Q: What does HSE06+D3(BJ) give for a sheet of TaSn$_{2}$S$_{2}$Se$_{4}$ (space group C2/m) (layer count 1)?
A: The calculated band-gap energy is 0.00 eV.

Q: What does PBEsol give for W$_{2}$IrRh$_{3}$Al$_{2}$ (space group I4mm)?
A: The calculated band-gap energy is 0.00 eV.